DFT results

Within r2SCAN, MoW3Te8 (Imm2, No. 44) (remark: doubtful: it includes the strain energy of another functional's geometry) is found to have a formation energy of -0.13 eV/atom. Al2InN3 (P-3m1, No. 164) (+1% biaxial strain parallel to (0001)) was studied in PBE, where its theoretical band gap equals 2.21 eV. Within PBEsol, GeSiO4 (I-4) (-1.2% biaxial strain in the (110) plane) is found to have an electron effective mass of 0.54 m_e. Within rSCAN, RbSr2AsI2 (P-6m2, No. 187) is found to have a theoretical band gap of 1.15 eV.